Task: estimate the vdW-DF-C09 result for the (100) surface of In3PAs2 (space group Imm2) (6.4 Å film) (remark: doubtful: it includes the strain energy of another functional's geometry).
Answer: surface energy 0.73 J/m2

Task: estimate the r2SCAN-L result for a neutral vacancy on the Mg sublattice (V_Mg) (14-fold site) in rhombohedral Mg3Pd4Sb (space group R-3m, no. 166) (32 atoms per supercell, pure elements as reference) (remark: doubtful: it includes the strain energy of another functional's geometry).
Answer: defect formation energy 1.77 eV

Task: estimate the DFT (PBEsol) result for a neutral vacancy on the N sublattice (V_N) (site 1 of 7) in monoclinic Al5AsGa3N7 (space group Cm, no. 8) (32 atoms per supercell, pure elements as reference).
Answer: defect formation energy 4.87 eV

Q: What does BEEF-vdW give for tetragonal IrPd3Pt4(100) surface (space group I4/mmm, no. 139) (9.7 Å thick film) (remark: doubtful: it includes the strain energy of another functional's geometry)?
A: The surface energy is 1.82 J/m2.

Task: estimate the rMS-RPBEl result for a neutral Sc vacancy (12-fold site) in Sc6IrSb2 (space group P31m) (27-atom cell, from the pure elements) (remark: doubtful: it includes the strain energy of another functional's geometry).
Answer: defect formation energy 1.94 eV

Q: What does SevenNet-0 (machine-learned potential) give for Ti substituting for Zr (site 2 of 2) in Zr2Ta2WC5 (space group Cm) (1 in 6)?
A: The substitution energy is 0.03 eV.

Task: estimate the PET-OMat-S (machine-learned potential) result for vanadium replacing Al in zincblende aluminum monophosphide (space group F-43m, no. 216) (1 out of 27).
Answer: substitution energy 1.71 eV

Task: estimate the r2SCAN meta-GGA result for Cs2Rb2Cd4SbAs3 (space group I4mm).
Answer: transverse speed of sound in a polycrystal 1.515 km/s and elastic Debye temperature 157.4 K

Task: estimate the SevenNet-0 (machine-learned potential) result for monoclinic Fe2Pd3Pt4 (space group C2/m, no. 12) (remark: without LO-TO splitting).
Answer: top optical phonon 186 cm-1

Task: estimate the r2SCAN meta-GGA result for monoclinic AuCNS (space group C2/c, no. 15) (remark: doubtful).
Answer: mean electron mass 0.48 m_e

Task: estimate the MVS result for Pt replacing Ir (Pt_Ir) (11-fold site) in rhombohedral In2Ir3Zr2 (space group R-3m, no. 166) (8.33% Pt-doped).
Answer: density of states within about 0.4 eV of the Fermi level 0.274 states/eV per atom

Q: What does HSE06 hybrid DFT give for the (010) surface of IrNi5 (space group Cm) (7.6 Å film) (remark: doubtful: it includes the strain energy of another functional's geometry)?
A: The surface energy is 1.89 J/m2.

Q: What does r2SCAN meta-GGA give for the (100) surface of Pd2CuIn (space group I4/mmm) (8.1 Å film)?
A: The mean distance to the nearest neighbour is 2.677 Å, the distance between the film's outermost nuclei is 6.394 Å and the shortest distance between two atoms is 2.660 Å.

Q: What does r2SCAN+D3(BJ) give for orthorhombic LaN2OTa(110) surface (space group Pmc2_1, no. 26) (9.9 Å thick film)?
A: The ionization energy is 5.67 eV.

Q: What does DFT (PBEsol) give for monoclinic CoIr2Sc (space group C2/m, no. 12)?
A: The density of states within about 0.4 eV of the Fermi level is 1.172 states/eV per atom, the spin polarisation near the Fermi level is -17.91 %, the shear modulus (Hill average) is 110.6 GPa, the Young's modulus (Hill average) is 286.9 GPa, the largest spin moment on one atom is 0.533 μB and the Poisson's ratio (Hill average) is 0.297.

Measurements on TaB2 (P6/mmm) find a work function of 4.06 eV (extrapolated to 0 K from linear high-temperature dependence).
Q: What does HISS give for hexagonal tantalum diboride(10-11) surface (12.4 Å thick film)?
A: The work function is 4.41 eV.

Q: What does HSE06 hybrid DFT give for tetragonal AlSiY(110) surface (space group I4_1md, no. 109) (4.3 Å thick film) (remark: doubtful: it includes the strain energy of another functional's geometry)?
A: The surface energy is 1.21 J/m2.

Task: estimate the r2SCAN+D3(BJ)-ATM result for MgZrRh (space group P4/nmm).
Answer: density of states within about 0.2 eV of the Fermi level 0.508 states/eV per atom

Task: estimate the MACE-MPA-0 (machine-learned potential) result for orthorhombic AgIrMoW(010) surface (space group Pmm2, no. 25) (15.7 Å thick film).
Answer: surface energy 1.86 J/m2

Q: What does r2SCAN meta-GGA give for a (10-11) thin film of BaFe2H6 (≈9-Å-thick layer, indices in the ordered crystal's lattice basis)?
A: The net moment is 0.59 μB/atom.

Q: What does HSE06 hybrid DFT give for Cu replacing Ag (Cu_Ag) in tetragonal Ag2HgO4 (space group I4_1/a, no. 88) (1 out of 8)?
A: The calculated widest gap near the Fermi level is 1.934 eV and the calculated gap between filled and empty levels is 1.934 eV.

Task: estimate the HISS result for trigonal Nb2Ru6TaTi3(10-10) surface (space group P-3m1, no. 164) (3.8 Å thick film) (remark: doubtful: it includes the strain energy of another functional's geometry).
Answer: surface energy 2.99 J/m2

Q: What does HSE06 hybrid DFT give for tetragonal Ga2YZn6 (space group P4/mmm, no. 123)?
A: The density of states within about 0.4 eV of the Fermi level is 0.212 states/eV per atom.

Q: What does r2SCAN meta-GGA give for InGaS3 (space group Cc)?
A: The onset of strong absorption (10 per μm) is 3.385 eV, the reflectance at 589 nm is 19.87 %, the refractive index at 589 nm is 2.607, the extinction coefficient at 589 nm is 0.055, the refractive index at 193 nm is 2.432 and the extinction coefficient at 193 nm is 1.697.

Task: estimate the PET-MAD-S 1.6 (machine-learned potential) result for neutral S on the Se site (S_Se) in a sheet of NbS3SeW (36 atoms per supercell, pure elements as reference).
Answer: defect formation energy -0.40 eV

Q: What does HSE06 hybrid DFT give for tetragonal O6TaTi2(001) surface (space group P4_2/mnm, no. 136) (13.4 Å thick film) (remark: doubtful: it includes the strain energy of another functional's geometry)?
A: The surface energy is 1.26 J/m2.

Q: What does PET-OMat-S (machine-learned potential) give for Al replacing Si (Al_Si) in hexagonal CuSiY (space group P6_3/mmc, no. 194) (1 out of 8)?
A: The substitution energy is 1.02 eV.

Task: estimate the HSE06 hybrid DFT result for rhombohedral CdMgSeTe(11-20) surface (space group R3m, no. 160) (8.8 Å thick film).
Answer: mean distance to the nearest neighbour 2.618 Å, distance between the film's outermost nuclei 7.521 Å and shortest distance between two atoms 2.523 Å

Task: estimate the HSE06+D3 result for a nanosheet of triclinic LiCN4H2O (space group P-1, no. 2) (2 monolayers).
Answer: cleavage energy 0.72 J/m2

Q: What does HSE06 hybrid DFT give for tetragonal Ni4Sb2Y(001) surface (space group P4_2/mnm, no. 136) (10.0 Å thick film)?
A: The work function is 4.41 eV.

Q: What does r2SCAN meta-GGA give for tetragonal Mn3Ni2 (space group P4/mmm, no. 123)?
A: The net moment is 2.64 μB/atom.

Q: What does HSE06 hybrid DFT give for neutral Ca on the Ga site (Ca_Ga) (site 2 of 3) in tetragonal Ca2Ga4InPt3 (space group P-4m2, no. 115) (30 atoms per supercell, pure elements as reference) (remark: doubtful: it includes the strain energy of another functional's geometry)?
A: The defect formation energy is 0.97 eV.